Simulation summary

## B2 LaMg (Pm-3m), (110) face
DFT (r2SCAN) results
WF: 3.13 eV